{"compound": "NaLiBi2O6", "space_group": "R32", "method": "AM05", "remark": "doubtful: the cell and its end members may not have kept one structure", "ΔE_mix vs. R-3c LiBiO3 and R-3c NaBiO3 [meV per atom]": 19.56}